SnGeO3 (P21/m, #11) by optB88-vdW (remark: doubtful: it includes the strain energy of another functional's geometry) => E_f -1.4 eV atom⁻¹
MgAu2SiSe4 (I-42m, #121) by DFT (LDA) => E_f -0.3 eV atom⁻¹
Ag2SnP2 (P-3m1, #164) by AM05 (remark: doubtful: it includes the strain energy of another functional's geometry) => E_f 0.1 eV atom⁻¹
Ag8SbP2 (C2/m, #12) by DFT (LDA) (remark: doubtful: it includes the strain energy of another functional's geometry) => E_f 0.2 eV atom⁻¹
PbZnSSe (P2/m, #10) by DFT-r2SCAN => E_f -0.4 eV atom⁻¹
In8N3As4Sb (P3m1, #156) by PET-OMAD-S (machine-learned potential) => E_f 0.1 eV atom⁻¹
SrPbMgH6 (P3m1, #156) by LAK => E_f -0.2 eV atom⁻¹
Ta3PdSi3 (C2/m, #12) by DFT-PBEsol => E_f -0.5 eV atom⁻¹
Zr4CoRh5Sn4 (Pm, #6) by DFT-PBEsol => E_f -0.8 eV atom⁻¹
FeIr2Ge (Fm-3m, #225) by SevenNet-0 (machine-learned potential) => E_f -0.1 eV atom⁻¹
Ce4IrSeS2 (P2/m, #10) by DFT-PBEsol => E_f -1.6 eV atom⁻¹
LiSr2AgP2 (Amm2, #38) by DFT-r2SCAN => E_f -1.0 eV atom⁻¹